Calculated properties

crystal & system & method & remark & electron affinity (EA) [eV] \\
\hline
ordered In0.5Ga0.5Se & isolated sheet & DFT (PBEsol) & doubtful & 4.39 \\
Sb2S3 & isolated sheet, -0.75% biaxial strain in its plane & optB88-vdW & - & 4.37 \\